DFT results

formula & symmetry & system & method & remark & result \\
\hline
Ti$_{3}$PtSi$_{4}$ & Pm, No. 6 & biaxially strained by +1.6% in the (001) plane & PBEsol & - & volume 14.7 Å³ per atom \\
BiSb$_{3}$Se$_{3}$Te$_{3}$ & - & free-standing 2D crystal & LDA & doubtful & ionization potential 5.77 eV \\
Sb2Si3O9 & P63/m & - & PBE+D3(BJ) & - & volume 13.6 Å³ per atom \\
TiAl3-type TaPd$_{3}$ & - & - & r2SCAN+rVV10 & - & density of states within about 0.2 eV of the Fermi level 0.333 states/eV per atom; mean Fermi velocity 5.635 10⁵ m/s \\
Na$_{2}$Li$_{2}$TeSe$_{3}$ & P3m1, No. 156 & - & PBE+D3(BJ) & - & volume 22.8 Å³ per atom \\
tetragonal magnesium fluoride & - & -3.6% (001) biaxial strain, out-of-plane dimension fixed & PBE+D3 & - & energy relative to the unstrained cell 21.11 meV/atom; mean in-plane stress, positive in tension -8.869 GPa \\
Y$_{2}$PTe$_{2}$O & P-3m1, No. 164 & - & r2SCAN & - & density of states within about 0.2 eV of the Fermi level 0.517 states/eV per atom \\
EuFe$_{2}$PAs & I4mm, No. 107 & -0.8% uniaxial strain parallel to [100] & r2SCAN+rVV10 & - & largest spin moment on one atom 6.438 μB \\
CdZn$_{5}$O$_{6}$ & P3m1, No. 156 & biaxially strained by -0.5% in the (0001) plane & MACE-MPA-0 (machine-learned potential) & - & volume 13.0 Å³ per atom \\
NiAs-type scandium monotelluride & - & optimized from the NiAs prototype & PBEsol & - & energy of formation -1.23 eV per atom \\
BaSrCuO3 & Imm2 & -2.25% biaxial strain in the (001) plane, other dimensions held & LDA & - & density of states within about 0.2 eV of the Fermi level 0.118 states/eV per atom \\
B20 cobalt monosilicide & - & +3% (001) biaxial strain, out-of-plane dimension fixed & PBE & - & mean distance to the nearest neighbour 2.338 Å; shortest distance from Co to its first shell of neighbours 2.338 Å; longest distance from Co to its first shell of neighbours 2.787 Å \\